{"compound": "tetragonal CeSn", "space_group": "#141", "method": "WC", "net magnetization [μB/atom]": 0.28}
{"compound": "tetragonal Mn₂IrRu₂PtAl₂", "space_group": "#115", "system": "in the unit cell of Mn₂IrCo₂PtAl₂", "method": "HSEsol", "calculated band gap Eg [eV]": 0.00}
{"compound": "tetragonal K₃NiO₂", "space_group": "#136", "method": "r2SCAN meta-GGA", "largest atomic spin magnetic moment [Bohr magnetons]": 0.849}
{"compound": "tetragonal AgPbSeF", "space_group": "#129", "system": "-2% (001) biaxial strain", "method": "HSE06 hybrid DFT", "calculated band gap Eg [eV]": 2.00}
{"compound": "tetragonal K₂HgSiTe₄", "space_group": "#121", "system": "uniaxially strained by -0.75% along [001]", "method": "DFT (PBEsol)", "remark": "doubtful", "direction-averaged hole mass mh (harmonic mean) [m₀]": 0.650}
{"compound": "orthorhombic CdPb₂ZnO₄", "space_group": "#44", "system": "under an applied pressure of 2.5 GPa", "method": "DFT-LDA", "CBM effective mass [m₀]": 0.23}
{"compound": "monoclinic Nb₂SeS", "space_group": "#8", "system": "+2% (001) biaxial strain, out-of-plane dimension fixed", "method": "r2SCAN meta-GGA", "N(E) within ~0.4 eV of EF [states/eV per atom]": 0.649, "strain energy [meV/atom]": 15.33, "mean in-plane stress σ∥ (positive = tensile) [GPa]": 7.323}
{"compound": "orthorhombic Mg₂ZnAs₂", "space_group": "#72", "system": "uniaxially strained by -1.5% along [001]", "method": "r2SCAN meta-GGA", "atomic volume [Å³/atom]": 19.6}